Calculated properties

Within DFT-r2SCAN, the 121Sb Mössbauer spectrum of Sc3Sb2O2 in C2/m, #12 is found to have an isomer shift against InSb (Sb) of -0.01 mm/s, a quadrupole coupling (Sb) of -11.95 mm/s, a field gradient Vzz (Sb) of 27.3 ×10²¹ V/m² and a field gradient's asymmetry (Sb) of 0.48.
Within DFT-HSE06, CrP2O7 in P21/c, #14 is found to have a computed least direct gap of 1.93 eV.
Within DFT-r2SCAN, Hf2Ga3Al3 intermetallic in Pmmm, #47 is found to have a wavelength (dip in reflectance) of 520 nm and a reflectance (dip in reflectance) of 48 %.
MoMn3Pt12 intermetallic in P4/mmm, #123 was studied in DFT-r2SCAN, where its sizes of spin moments (with spin-orbit coupling, Mo) equals 0.58 μB, its sizes of spin moments (with spin-orbit coupling, Mn) equals 4.10 μB and its net spin moment (with spin-orbit coupling) equals 14.80 μB per formula unit.